{"formula": "methylated amorphous SiO2 with 2.8 × 10¹⁴ Si-CH3/cm² and 1.4 × 10¹⁴ OH/cm² (SiOCH model)", "case": "Si2Cl6 adsorbed on a full inhibitor layer of (dimethylamino)trimethylsilane (bound by SiMe3(NMe2) + H* → SiC3H9* + C2H7N; 0.7 per nm²), A = 1.45 nm² per cell", "xc": "rev-vdW-DF2//r2SCAN+rVV10", "remark": "not checked against measurements; one patch of a glass that a learned potential made; the slab may have a lower form", "molecular ΔE_ads (negative for binding) [eV]": -0.46}
{"formula": "bare W(110) surface", "case": "reaction Mo(CO)6 → Mo(CO)5* + CO* at a full inhibitor layer of butanal (bound by butanal → C4H7O* + ½ H2; 4.0 per nm²), A = 1.48 nm² per cell", "xc": "rev-vdW-DF2//r2SCAN+rVV10", "remark": "not checked against measurements; the inhibitors move aside, over an unknown barrier", "adsorbed-product state energy with respect to the isolated reactants [eV]": -0.24}